Calculations on a Zn atom (bonded to 4 O; to 5 O without the defect; 2.27 Å from the defect) at an O vacancy holding two H (charge +2; as one H on metal and a hydroxyl; the missing O was bonded to 1 In, 1 Ga and 2 Zn; nearest metals Ga at 1.8 Å, Zn at 2.1 Å, In at 2.3 Å, Zn at 2.5 Å and Zn at 3.3 Å) in a-InGaZnO4 (cooling rate 270 K/ps) with HSE06 on r2SCAN geometries (remark: such values missed their lab check; a learned potential made the glass) yield a nuclear quadrupole coupling constant C_Q of ⁶⁷Zn of -25.0 MHz.